Calculated properties

Calculations on the (110) face of Hf$_{3}$ZrC$_{4}$ (space group P4/mmm, no. 123) (11.6 Å film) with HSE (remark: doubtful: it includes the strain energy of another functional's geometry) yield a γ$_{surf}$ of 1.8 J m-2. With GGA-PBEsol, we obtain for the (001) face of In$_{2}$Sn (space group C2/m, no. 12) (6.5 Å film) a γ$_{surf}$ of 0.4 J m-2. Calculations on the (11$\bar{2}$0) face of SrCaRhGa (space group R3m, no. 160) (10.6 Å film) with r²SCAN yield a γ$_{surf}$ of 0.8 J m-2. Calculations on the (110) face of Ti$_{3}$GaC (space group C2/m, no. 12) (11.8 Å film) with OFR2 (remark: doubtful: it includes the strain energy of another functional's geometry) yield a γ$_{surf}$ of 2.5 J m-2. Calculations on the (001) face of RuPS (space group P2$_{1}$/c, no. 14) (8.1 Å film) with r²SCAN (remark: doubtful: it includes the strain energy of another functional's geometry) yield a γ$_{surf}$ of 1.0 J m-2. With GGA-PBEsol, we obtain for the (110) face of La$_{2}$CrGa$_{6}$ (space group Fm$\bar{3}$m, no. 225) (6.3 Å film) (remark: not the ground state) a γ$_{surf}$ of 1.4 J m-2. With PET-MAD-S 1.6 (machine-learned potential), we obtain for the (11$\bar{2}$0) face of TiTa$_{2}$Ru$_{4}$Al (space group R$\bar{3}$m, no. 166) (6.5 Å film) a γ$_{surf}$ of 2.6 J m-2. Calculations on the (11$\bar{2}$0) face of CsNaHgF$_{6}$ (space group P312, no. 149) (5.9 Å film) with vdW-DF3-opt2 (remark: doubtful: it includes the strain energy of another functional's geometry) yield a γ$_{surf}$ of 0.3 J m-2.